According to r2SCAN, a neutral nickel vacancy (V_Ni) in Ni2 Si3 (P63/mmc) has a M_tot(with vacancy) − M_tot(pristine) of 0.00 Bohr magnetons.